formula	space group	case	functional	result
orthorhombic intermetallic Fe3Co3PdNi5	Pmm2	at 16 GPa	SOGGA	average DOS within approximately ±0.4 eV of the Fermi level 0.836 states/eV per atom; electron spin polarization in an energy window around EF -42.36 %; largest on-site spin moment 2.751 μ_B
monoclinic intermetallic LuY5Bi6	C2/m	-	AM05	average DOS within approximately ±0.4 eV of the Fermi level 0.174 states/eV per atom